Calculated properties

beryllium telluride (BeTe) in P4₂/mnm, #136, at 1 gigapascals by DFT (PBEsol) => average volume per atom 22.8 Å³ per atom
Ag₃NbSeTe₃ in R3m, #160 by r2SCAN meta-GGA => hole eff. mass (directional harmonic avg.) 0.392 m_0
Co₃Fe₆Ni in Amm2, #38 by SOGGA => DOS near E_F (about ±0.4 eV) 1.036 states/eV per atom, spin polarisation near the Fermi level -38.49 %, maximum local spin moment 2.555 μB
Ba₂P in Fm3̄m, #225 by PET-OMat-S (machine-learned potential) => enthalpy of formation -0.80 eV per atom
CuPS₂Tl₂ in I4̄m2, #119 by PET-OMat-S (machine-learned potential) => elastic tensor component C44 31.02 GPa, Poisson's ratio (Voigt–Reuss–Hill average) 0.314, longitudinal acoustic velocity (polycrystalline average) 3.602 km s⁻¹, v_t (polycrystal) 1.877 km s⁻¹, Debye temperature from elastic constants 214.6 K
ScSnTe in P4/nmm, #129, -0.5% (001) biaxial strain by SevenNet-0 (machine-learned potential) (remark: without LO-TO splitting) => top zone-centre optical mode 192 cm⁻¹
GaNiRuZn in F4̄3m, #216 by r2SCAN meta-GGA => lowest zone-centre optic mode frequency (negative when imaginary) 195.8 cm⁻¹, λ_ep 0.113, electron mean free path at 300 K 22.84 nm
Au₂GeMnSe₄ in I4̄2m, #121 by PET-OMat-S (machine-learned potential) => average volume per atom 25.8 Å³ per atom